AgPdCl3 [C2/m] / r2SCAN+rVV10 / hole mass (along c): 1.0 m_e / hole mass (along b): 3.3 m_e / hole mass (normal to the bc plane): 36 m_e
LiBa2TcH6 [P-3m1] / DFT-r2SCAN / hole mass (in the ab plane): 6.4 m_e / hole mass (along c): 18 m_e
trigonal O2SSr2TeZn2 [P3m1] / DFT-r2SCAN / hole mass (in the ab plane): 0.42 m_e
Ba2UNpS6 [P21/c] / r2SCAN+rVV10 / hole mass (at 8° from the normal to the ab plane): 2.6 m_e / hole mass (at 8° from a): 4.0 m_e / hole mass (along b): 8.4 m_e
Na4P4O12·4H2O [P-1] / DFT-r2SCAN / hole mass (at 15° from [1−10]): 11 m_e / hole mass (at 19° from [110]): 29 m_e
rhombohedral O6PtSr3Zn [R-3c] / DFT-r2SCAN / hole mass (in the ab plane): 3.7 m_e / hole mass (along c): 1.2 m_e
monoclinic Ba4ClPSe2 [P2/m] / r2SCAN+rVV10 / hole mass (along b): 0.37 m_e / hole mass (along [101]): 0.97 m_e / hole mass (along [10−1]): 5.0 m_e
orthorhombic BrO2U [Cmcm] / r2SCAN+rVV10 / hole mass (along c): 45 m_e
trigonal AgCl6NpTl [P-31c] / r2SCAN+rVV10 / hole mass (in the ab plane): 3.0 m_e / hole mass (along c): 2.6 m_e
monoclinic La3Mg2O9Ru [P21/c] / DFT-r2SCAN / hole mass (at 5° from a): 8.2 m_e / hole mass (at 5° from the normal to the ab plane): 34 m_e
monoclinic AgNa4O8Tl3 [C2/m] / DFT-r2SCAN / hole mass (along b): 0.86 m_e / hole mass (at 26° from the normal to the ab plane): 11 m_e
monoclinic CeCl3F [C2/m] / r2SCAN+rVV10 / hole mass (at 18° from the normal to the bc plane): 1.3 m_e / hole mass (along b): 2.8 m_e / hole mass (at 18° from c): 4.6 m_e
C12H11NO6 [P-1] / r2SCAN+rVV10 / hole mass (at 18° from the normal to the ac plane): 7.3 m_e / hole mass (at 18° from a): 11 m_e
hexagonal MoSe4Te4W3 [P-6m2] / r2SCAN+rVV10 / hole mass (in the ab plane): 0.55 m_e / hole mass (along c): 7.9 m_e
rhombohedral KO2Pm [R-3m] / DFT-r2SCAN / hole mass (in the ab plane): 1.9 m_e / hole mass (along c): 7.0 m_e
triclinic F5FeZn [P-1] / r2SCAN+U / hole mass (at 17° from [1−11]): 1.1 m_e / hole mass (at 22° from the normal to the ac plane): 4.1 m_e / hole mass (at 13° from [10−1]): 22 m_e
monoclinic Br6Li3Na2Tl [C2/m] / r2SCAN+rVV10 / hole mass (at 2° from c): 0.43 m_e / hole mass (along b): 2.0 m_e / hole mass (at 2° from the normal to the bc plane): 2.8 m_e
monoclinic Cl3MoSe [C2/c] / r2SCAN+U+rVV10 / hole mass (at 19° from c): 5.9 m_e / hole mass (at 19° from the normal to the bc plane): 11 m_e / hole mass (along b): 19 m_e
PuZnPO [R-3m] / DFT-r2SCAN / hole mass (in the ab plane): 3.5 m_e / hole mass (along c): 0.83 m_e
orthorhombic Ca2MnN3 [Cmce] / DFT-r2SCAN / hole mass (along a): 1.1 m_e / hole mass (along c): 3.6 m_e / hole mass (along b): 5.4 m_e
monoclinic Br3FPb2 [C2/m] / r2SCAN+rVV10 / hole mass (at 5° from [10−1]): 1.1 m_e / hole mass (along b): 1.7 m_e / hole mass (at 20° from the normal to the ab plane): 4.0 m_e
orthorhombic Br2Cu2O6PbSe2 [Cmcm] / DFT-r2SCAN / hole mass (along b): 0.98 m_e / hole mass (along c): 1.6 m_e / hole mass (along a): 3.0 m_e
monoclinic ClO2SbV [P21/m] / r2SCAN+U / hole mass (along b): 1.0 m_e / hole mass (at 15° from c): 22 m_e / hole mass (at 15° from the normal to the bc plane): 36 m_e
rhombohedral CuNSZr [R-3m] / DFT-r2SCAN / hole mass (in the ab plane): 0.93 m_e / hole mass (along c): 3.2 m_e
monoclinic Na2O10Te2U [C2/m] / DFT-r2SCAN / hole mass (along b): 5.5 m_e / hole mass (at 15° from a): 19 m_e / hole mass (at 15° from the normal to the ab plane): 44 m_e
trigonal Ba3Ga2O8Sn [P-3m1] / DFT-r2SCAN / hole mass (in the ab plane): 7.7 m_e / hole mass (along c): 9.2 m_e
KReF6 [R-3m] / DFT-r2SCAN / hole mass (in the ab plane): 17 m_e / hole mass (along c): 27 m_e
triclinic C16H11NOS2 [P-1] / r2SCAN+rVV10 / hole mass (at 2° from b): 3.9 m_e / hole mass (at 18° from a): 5.4 m_e
trigonal Br3I4SeTa3 [P3m1] / r2SCAN+rVV10 / hole mass (in the ab plane): 6.4 m_e / hole mass (along c): 7.7 m_e
monoclinic Br4FeMn [C2/m] / r2SCAN+U+rVV10 / hole mass (along b): 1.1 m_e / hole mass (along a): 1.8 m_e
BaSrPdO3 [Imm2] / DFT-r2SCAN / hole mass (along b): 1.1 m_e / hole mass (along a): 2.4 m_e
triclinic C20H13ClO3 [P-1] / r2SCAN+rVV10 / hole mass (at 14° from the normal to the bc plane): 6.6 m_e / hole mass (at 8° from c): 23 m_e / hole mass (at 4° from the normal to the ac plane): 39 m_e